Simulation summary

PBE0 predicts that Sr_Hf–Ta_Hf in ferroelectric orthorhombic hafnium(IV) oxide (remark: some electrons of Sr_Hf–Ta_Hf(-6) may be the host's own; Sr_Hf–Ta_Hf(-6) may not be converged; Sr_Hf–Ta_Hf(-7) may not be converged; some electrons of Sr_Hf–Ta_Hf(-7) may be the host's own) has a (-6/-7) level relative to the valence band maximum of 6.35 eV. r2SCAN gives a (011)-oriented surface of BaCu2Ge2O7 (Pnma) (terminated by half a plane of O, with half a plane of O and Ge beneath) a surface energy σ of 0.9 J m-2. DD-RSH-CAM gives Li_Zn in lanthanum zinc oxide La2Zn2O5 (Pnma) (4a (0, 0, 0)) a (+1/-1) level relative to the valence band maximum of 0.84 eV and a (+1/-1) level's depth below the conduction band minimum of 3.88 eV. r2SCAN gives Cu2CdSnSeS3 (Cm) a formation energy per atom of -0.5 eV atom⁻¹. r2SCAN predicts that B migration by the vacancy mechanism in TiSi2 (Fddd) (C54, on Si's site, paired with a vacancy of Si) has a migration energy barrier along the [1 1 0] direction of 0.91 eV and a 3D migration energy Em (upper bound) of 1.02 eV. r2SCAN gives a (101)-oriented surface of LaNiPN (P4/nmm) (La-terminated, with Ni beneath) a surface energy σ of 1.5 J m-2. r2SCAN with HSE06 band edges gives Zr on Sc's site in Sc4SeS5 (C2/m) (site 4i at 0.18 0 0.12, in the growth that favours it most) (remark: Its formation energy is below zero at every Fermi level, so either the crystal takes up this defect in bulk, or a competing phase that would limit it isn't listed) a defect formation energy at mid-gap of -1.22 eV. HSE06 gives the (010) surface of YPSe3S (P-1) (ending in Se over Se and PSe, from the bulk band edges) an electron affinity (EA) of 4.4 eV. HSE06 predicts that Sb_Dy in dysprosium sesquioxide (Ia-3) (8a (0, 0, 0)) (remark: 4f levels left out) has a (+2/0) level relative to the valence band maximum of 3.16 eV, a (+2/0) level's depth below the conduction band minimum of 2.33 eV, a (0/-2) level relative to the valence band maximum of 4.50 eV and a (0/-2) level's depth below the conduction band minimum of 0.99 eV. r2SCAN predicts that a (010)-oriented surface of ScAgInSn intermetallic (Pmmm) (ScIn-terminated, with AgSn beneath) has an electron work function of 3.8 eV. r2SCAN with HSE06 band edges gives Ta_i in zinc-blende GeSi a number of unpaired electrons in the 0 charge state of 1 and a number of unpaired electrons in the -1 charge state of 0.00. r2SCAN gives the (110) surface of La5Ni6In11 (Cmmm) (ending in half a plane of In over La and Ni) an outward relaxation of surface In atoms relative to the slab center of -0.01 Å.